DFT results

optB88-vdW//r²SCAN+rVV10 run on W (110), bare, bis(ethylbenzene)molybdenum adsorbed on a full inhibitor layer of ethanol (bound by EtOH → C2H5O* + ½ H2; 6.7 per nm²), less one molecule per cell,, 1.48 nm² cell (remark: not checked against measurements; a better pose may have been missed; the reference layer relaxed to a lower form) finished: non-dissociative adsorption energy (negative if bound) = -0.66 eV
HSE06 run on interstitial hydrogen in amorphous gallium zinc oxide (Ga:Zn = 2:1), mean over sites (remark: a learned potential made the glass; not checked against measurements; the RPA puts such levels lower in energy) finished: transition level ε(+/-) measured down from the CBM = -0.17 eV, trap depth below EC of the (+1/-1) level, after any downhill migration hop in each charge state = -0.19 eV, (+1/-1) transition level below the conduction band minimum (only hydride configurations counted for charge -1) = -0.28 eV
r²SCAN+rVV10 run on otherwise H-passivated 4H-SiC(000-1) surface with bilayer-high steps, reaction PH3(g) → PH2* + H* (dissociative adsorption) at two neighbouring atoms of a step's edge (bare Si and bare Si), 2.62 nm² cell finished: product-state bond length of the newly formed P–Si bond = 2.30 Å, product-state bond length of the newly formed H–Si bond = 1.50 Å
HSE06 on r²SCAN+rVV10 geometries run on polar orthorhombic (Pca21) Hf0.5Zr0.5O2 with Sc on 6.25% of the cation sites and compensating vacancies on 1.56% of the O sites, (111) film at -2% biaxial strain, one quasi-random Hf15Zr15Sc2O63 cell, uniform polarization reversal with the polar and spacer layers swapping roles finished: calculated energy gap (at the transition state) = 5.38 eV
PBEsol run on metallic rhodium, Ru_Rh (remark: this method missed its lab check) finished: formation energy relative to the unstrained crystal at -1.5% hydrostatic volume strain = -5 meV, formation energy relative to the unstrained crystal at +1.5% hydrostatic volume strain = 6 meV, change in defect formation energy at -2% biaxial strain in the (111) plane = -6 meV, change in defect formation energy at +2% biaxial strain in the (111) plane = 14 meV, formation energy change ΔE_form (uniaxial stress ∥ [100], -1% strain) = -1 meV, formation energy change ΔE_form (uniaxial stress ∥ [100], +1% strain) = 2 meV
one-shot HSE06 on r²SCAN+rVV10 orbitals and geometries run on a free-standing (101) film of 6 cation layers cut from rutile (P42/mnm) SnO2, with 1 NH3 taken up on each face per 27 Å² cell (remark: not checked against measurements; sensitive to the arrangement of H; a one-shot gap may be too wide; the k-mesh can miss a band edge) finished: bulk-referenced electron affinity (average of the two surfaces) = 3.32 eV
r2SCAN run on amorphous gallium zinc oxide with an atomic Ga:Zn ratio of 1:2, Zn atom (bonded to 5 O; to 4 O without the defect; 2.55 Å from the defect) at interstitial H (charge +1; as a hydroxyl; nearest metals Zn at 2.5 Å, Zn at 2.5 Å, Zn at 2.7 Å, Zn at 2.9 Å and Zn at 3.2 Å) (remark: not checked against measurements; a learned potential made the glass; includes a lasting rearrangement of the glass; without the cell's charged background, about 0.2 eV higher per unit of positive charge; with the core hole its sign may differ) finished: ΔEB(Zn 1s, initial state) with respect to the pristine-film Zn average = 0.46 eV, defect-induced initial-state shift in the Zn 1s binding energy of the same atom = 0.17 eV
transition-state theory on optB88-vdW//r²SCAN+rVV10 (no better than guessing on published processes) run on bare Mo(110) versus amorphous SiO2 with 4.1 F per nm², initial uptake of MoCl5 after the inhibitor (dimethylamino)trimethylsilane (100 Pa; a full layer wherever it stays), precursor at 10 Pa (remark: r2SCAN+rVV10 missed its lab check on sticking probabilities; first steps on ideal surfaces, not a film's selectivity; one patch of a glass that a learned potential made; the limits are for a further step that takes 1 s or no time; the slab has a lower form; this approach missed its lab check on selectivity; uptake on Mo(110) may be too high; uptake on fluorinated SiO2 is rough) finished: lower limit of log10 of the uptake rate on Mo(110) over that on fluorinated SiO2 (250 °C) = 9.8, lower limit of log10 of the uptake rate on Mo(110) over that on fluorinated SiO2 (400 °C) = 8.8, lower limit of log10 of the uptake rate on Mo(110) over that on fluorinated SiO2 (550 °C) = 8.0, upper limit of log10 of the uptake rate on Mo(110) over that on fluorinated SiO2 (250 °C) = 13.0, upper limit of log10 of the uptake rate on Mo(110) over that on fluorinated SiO2 (400 °C) = 14.1, upper limit of log10 of the uptake rate on Mo(110) over that on fluorinated SiO2 (550 °C) = 14.9
transition-state theory on ωB97M-V//r²SCAN+rVV10 run on OH-terminated amorphous SiO2 (4.1 OH nm⁻²), tetrakis(dimethylamido)hafnium adsorbed on a full inhibitor layer of 2,2,6,6-tetramethyl-3,5-heptanedione (enol) (bound by Hthd + OH* → C11H19O2* + H2O; 1.4 per nm²), 1.45 nm² cell (remark: not checked against measurements; one patch of a glass that a learned potential made; the reference layer relaxed to a lower form; the slab has a lower form; with estimated vibrations) finished: kB T² d ln k_des/dT for molecular desorption at 250 °C = 0.90 eV, base-10 logarithm of the rate constant for desorption of the intact molecule in s⁻¹ at 150 °C = 8.3, base-10 logarithm of the rate constant for desorption of the intact molecule in s⁻¹ at 250 °C = 10.4, base-10 logarithm of the rate constant for desorption of the intact molecule in s⁻¹ at 350 °C = 11.8
r²SCAN+rVV10 run on one Rh atom on free-standing monolayer 1H-MoSe2 with a vacancy of one Mo and all its six Se neighbours, where it lands (remark: this method missed its lab check) finished: out-of-plane distance from the center plane of the sheet = 0.20 Å
harmonic transition-state theory on RPBE//rev-vdW-DF2 run on the reaction Co(CO)3(NO)* → Co(CO)3* + NO* on Si-terminated CoSi2(111) (remark: the path may rise further; only an estimate, as no saddle converged; the reactant is unbound in this method, so this means little) finished: 200 °C forward rate constant, log10(k/s⁻¹) = 3.7, 300 °C forward rate constant, log10(k/s⁻¹) = 5.1, 400 °C forward rate constant, log10(k/s⁻¹) = 6.2
r2SCAN run on amorphous In-Ga-Zn-O (In:Ga:Zn = 2:2:1), O atom (bonded to 2 In and 1 Ga at 1.89 to 2.31 Å), defect-free, quenched sample 1 (remark: such values missed their lab check; a learned potential made the glass) finished: ¹⁷O NMR quadrupolar coupling parameter C_Q = -3.68 MHz, quadrupolar asymmetry parameter ηQ = 0.79